{"compound": "Ba2MgGa3Ge4", "space_group": "P-4m2", "method": "r²SCAN", "interband imaginary permittivity ε″ at 0.5 eV": 26, "interband imaginary permittivity ε″ at 0.75 eV": 23, "interband imaginary permittivity ε″ at 1 eV": 19, "interband imaginary permittivity ε″ at 1.25 eV": 14, "interband imaginary permittivity ε″ at 1.5 eV": 16, "interband imaginary permittivity ε″ at 2 eV": 21}
{"compound": "TiWP₂", "space_group": "Imm2, no. 44", "method": "r²SCAN", "resistivity–mean free path product along the worst axis [×10⁻¹⁶ Ω m²]": 245}